First-principles data

Calculations on CoZr2PTe2 (R-3m, rhombohedral) with DFT-r2SCAN yield a volumetric mass density of 6.99 g/cm3, a signed distance to the hull of all other phases (positive above) of 150 meV/atom, an E_coh per atom of 4.95 eV atom⁻¹ and a density of states at the Fermi level of 0.37 per eV per atom.

Calculations on KBi2 (P4/nmm, tetragonal) with r2SCAN+rVV10 yield a volumetric mass density of 6.01 g/cm3, an E_coh per atom of 2.25 eV atom⁻¹ and a density of states at the Fermi level of 0.29 per eV per atom.

Calculations on Y2(CN2)3 (R-3c) with DFT-r2SCAN yield a volumetric mass density of 2.77 g/cm3, a signed distance to the hull of all other phases (positive above) of 7 meV/atom and an E_coh per atom of 6.37 eV atom⁻¹.

With DFT-PBEsol, we obtain for Hf2Ru (P-3m1, trigonal) a volumetric mass density of 14.23 g/cm3, a signed distance to the hull of all other phases (positive above) of 190 meV/atom and a density of states at the Fermi level of 1.32 per eV per atom.

With r2SCAN+U, we obtain for La2WO6 (P-62c, hexagonal) a volumetric mass density of 6.95 g/cm3.

With DFT-r2SCAN, we obtain for MnPt4 (Cmmm, orthorhombic) a volumetric mass density of 18.44 g/cm3, an E_coh per atom of 5.61 eV atom⁻¹ and a density of states at the Fermi level of 0.715 per eV per atom.

Calculations on FeIr4 (I4/m, tetragonal) with DFT-r2SCAN yield a volumetric mass density of 19.76 g/cm3, a signed distance to the hull of all other phases (positive above) of 19 meV/atom, an E_coh per atom of 6.71 eV atom⁻¹ and a density of states at the Fermi level of 0.74 per eV per atom.

With DFT-r2SCAN, we obtain for TlTi2TaS6 (P-31m, trigonal) a volumetric mass density of 4.63 g/cm3, a signed distance to the hull of all other phases (positive above) of 24 meV/atom, an E_coh per atom of 5.04 eV atom⁻¹ and a density of states at the Fermi level of 0.43 per eV per atom.

Calculations on RbBa4CuTa2Nb4O20 (Pm, monoclinic) with DFT-r2SCAN yield a volumetric mass density of 5.90 g/cm3 and an E_coh per atom of 6.46 eV atom⁻¹.

With r2SCAN+rVV10, we obtain for KPt3In5Ga (Pmmn) a volumetric mass density of 8.88 g/cm3, an E_coh per atom of 4.04 eV atom⁻¹ and a density of states at the Fermi level of 0.361 per eV per atom.

With DFT-r2SCAN, we obtain for CdBe3Te4 (P-43m) a volumetric mass density of 5.26 g/cm3, a signed distance to the hull of all other phases (positive above) of 65 meV/atom and an E_coh per atom of 3.12 eV atom⁻¹.

Calculations on BaMg8Zn7Si16P32 (P-4, tetragonal) with LAK yield a volumetric mass density of 2.79 g/cm3 and a signed distance to the hull of all other phases (positive above) of 52 meV/atom.

With DFT-r2SCAN, we obtain for Ti3C2O (P6_3/mmc, hexagonal) a volumetric mass density of 5.01 g/cm3, an E_coh per atom of 6.98 eV atom⁻¹ and a density of states at the Fermi level of 0.287 per eV per atom.

With DFT-r2SCAN, we obtain for Cu2PdO4 (C2/m) a volumetric mass density of 6.38 g/cm3, a signed distance to the hull of all other phases (positive above) of 12 meV/atom, an E_coh per atom of 3.95 eV atom⁻¹ and a density of states at the Fermi level of 0.40 per eV per atom.

With DFT-r2SCAN, we obtain for BaTcO3 (P6_3/mmc, hexagonal) a volumetric mass density of 6.80 g/cm3, a signed distance to the hull of all other phases (positive above) of 9 meV/atom and an E_coh per atom of 5.76 eV atom⁻¹.

Calculations on Ta2CdC (P-3m1, trigonal) with DFT-r2SCAN yield a volumetric mass density of 13.04 g/cm3, a signed distance to the hull of all other phases (positive above) of 71 meV/atom, an E_coh per atom of 6.60 eV atom⁻¹ and a density of states at the Fermi level of 0.31 per eV per atom.

With DFT-r2SCAN, we obtain for Y2Ta2O5N2 (I4_122, tetragonal) a volumetric mass density of 7.72 g/cm3, a signed distance to the hull of all other phases (positive above) of 42 meV/atom and an E_coh per atom of 7.30 eV atom⁻¹.

With DFT-PBEsol, we obtain for NaGaSi2Te6 (I4/mcm, tetragonal) a volumetric mass density of 4.72 g/cm3, a signed distance to the hull of all other phases (positive above) of 27 meV/atom and a density of states at the Fermi level of 0.05 per eV per atom.

With DFT-r2SCAN, we obtain for TiGeTe (P4/nmm, tetragonal) a volumetric mass density of 6.32 g/cm3, a signed distance to the hull of all other phases (positive above) of 14 meV/atom, an E_coh per atom of 4.23 eV atom⁻¹ and a density of states at the Fermi level of 0.30 per eV per atom.

With DFT-r2SCAN, we obtain for ordered Ba0.5Sr0.5ThSc2PtGeN (Pmma, orthorhombic) a volumetric mass density of 7.62 g/cm3, a signed distance to the hull of all other phases (positive above) of 104 meV/atom, an E_coh per atom of 5.54 eV atom⁻¹ and a density of states at the Fermi level of 0.57 per eV per atom.

Calculations on Sc13Hf15N29 (P1, triclinic) with r2SCAN+rVV10 yield a volumetric mass density of 9.28 g/cm3, a signed distance to the hull of all other phases (positive above) of 2 meV/atom, an E_coh per atom of 7.33 eV atom⁻¹ and a density of states at the Fermi level of 0.17 per eV per atom.

With DFT-r2SCAN, we obtain for Ti5Si3Te (C2/c, monoclinic) a volumetric mass density of 5.10 g/cm3, a signed distance to the hull of all other phases (positive above) of 27 meV/atom, an E_coh per atom of 5.20 eV atom⁻¹ and a density of states at the Fermi level of 0.55 per eV per atom.

With DFT-r2SCAN, we obtain for Bi9Sc6Ga8IrO36 (P2, monoclinic) a volumetric mass density of 6.60 g/cm3, a signed distance to the hull of all other phases (positive above) of 60 meV/atom and an E_coh per atom of 5.08 eV atom⁻¹.

Calculations on Ti2TaGa2C2 (R-3m, rhombohedral) with DFT-r2SCAN yield a volumetric mass density of 7.65 g/cm3, a signed distance to the hull of all other phases (positive above) of 70 meV/atom, an E_coh per atom of 6.14 eV atom⁻¹ and a density of states at the Fermi level of 0.57 per eV per atom.

With r2SCAN+rVV10, we obtain for yttrium borate (R-3c, rhombohedral) a volumetric mass density of 4.16 g/cm3, a signed distance to the hull of all other phases (positive above) of 41 meV/atom and an E_coh per atom of 7.23 eV atom⁻¹.

Calculations on NaCa6O6(O2) (P4/nmm, tetragonal) with r2SCAN+U yield a volumetric mass density of 3.23 g/cm3, a signed distance to the hull of all other phases (positive above) of 26 meV/atom and a density of states at the Fermi level of 0.07 per eV per atom.

Calculations on aluminum tantalate (C2/m, monoclinic) with r2SCAN+rVV10 yield a volumetric mass density of 6.44 g/cm3, a signed distance to the hull of all other phases (positive above) of 28 meV/atom and an E_coh per atom of 7.15 eV atom⁻¹. When AlTaO4 (alumotantite, Pbcn) is measured, the density is 7.47 g/cm³.

Calculations on CoSn3Br3 (P2_1/m, monoclinic) with r2SCAN+rVV10 yield a volumetric mass density of 6.00 g/cm3, a signed distance to the hull of all other phases (positive above) of 261 meV/atom, an E_coh per atom of 3.11 eV atom⁻¹ and a density of states at the Fermi level of 0.31 per eV per atom.

Calculations on KNaPbPt2Ir4B7N7Te12 (P1, triclinic) with r2SCAN+rVV10 yield a volumetric mass density of 6.91 g/cm3 and an E_coh per atom of 5.21 eV atom⁻¹.

With DFT-r2SCAN, we obtain for VRh2 (Immm) a volumetric mass density of 10.49 g/cm3, a signed distance to the hull of all other phases (positive above) of 116 meV/atom, an E_coh per atom of 5.48 eV atom⁻¹ and a density of states at the Fermi level of 1.11 per eV per atom.

Calculations on CsK(SH)(SeH) (P2_1, monoclinic) with r2SCAN+rVV10 yield a volumetric mass density of 2.88 g/cm3 and an E_coh per atom of 2.90 eV atom⁻¹.

Calculations on α-gadolinium sesquisulfide with DFT-r2SCAN yield a volumetric mass density of 6.13 g/cm3, a signed distance to the hull of all other phases (positive above) of -36 meV/atom and an E_coh per atom of 5.73 eV atom⁻¹. In experiments on it, the density is 6.16 g/cm³ (type A).